Calculations on an isolated Sn solute atom in cubic Ti-W compound Ti₃W (Fm3̄m, #225) with r2SCAN meta-GGA (remark: it replaces W) yield a solution energy at the solubility limit of -0.71 eV and a ΔV on adding the solute of 9.4 Å³ per solute atom.